{"compound": "orthorhombic F2 Hf1 Mo1 O4", "space_group": "Pmmm, No. 47", "system": "at 2 GPa", "method": "PBE", "density [g/cm3]": 5.010, "average distance from each atom to its closest neighbor [Å]": 1.920}
{"compound": "orthorhombic Pd1 Pt2 Se3", "space_group": "Cmc2_1, No. 36", "method": "PBE", "density [g/cm3]": 10.51, "average distance from each atom to its closest neighbor [Å]": 2.570, "unit-cell parameter a [Å]": 3.816, "unit-cell parameter b [Å]": 21.39, "c lattice constant [Å]": 5.678, "average nearest-neighbor distance at the 6-coordinate Se site [Å]": 2.707}